First-principles data

Task: estimate the optB88-vdW//rev-vdW-DF2 result for Ru(hfac)2(CO)2 adsorbed on Ru(0001) precovered with 13.2 Al per nm² (1.59 nm² cell, hfac: hexafluoroacetylacetonate) (remark: the same calculation in rev-vdW-DF2 missed its lab check on clean surfaces; the surface itself rearranges; an adsorbed state may be short-lived; the search may have missed a lower arrangement of the layer; the clean surface was searched harder than the layer).
Answer: change in adsorbate binding energy from the clean surface (positive = weakened, negative = strengthened) 0.47 eV

Q: What does optB88-vdW//rev-vdW-DF2 give for Al(CH3)3 on Mo(321) with 7.2 preadsorbed CH3 per nm² (1.11 nm² cell) (remark: the same calculation in rev-vdW-DF2 missed its lab check on clean surfaces; it may split as it lands; an adsorbed state may be short-lived; the search may have missed a lower arrangement of the layer; it binds differently on the clean surface)?
A: The change in adsorbate binding energy from the clean surface (positive = weakened, negative = strengthened) is 1.61 eV.

Q: What does RPBE//rev-vdW-DF2 give for H2 on acac-precovered Rh(211) (2.2 acac/nm²) (1.78 nm² cell, acac: acetylacetonate) (remark: the same calculation in rev-vdW-DF2 missed its lab check on clean surfaces; it may split as it lands; the clean surface's cell may differ in width)?
A: The change in adsorbate binding energy from the clean surface (positive = weakened, negative = strengthened) is 0.32 eV.

Task: estimate the optB88-vdW//rev-vdW-DF2 result for Ir(CH2CHCH2)3 on Ir(111) with 1.9 preadsorbed CH2CHCH2 per nm² (1.61 nm² cell) (remark: the same calculation in rev-vdW-DF2 missed its lab check on clean surfaces; it binds differently on the clean surface).
Answer: change in adsorbate binding energy from the clean surface (positive = weakened, negative = strengthened) 0.25 eV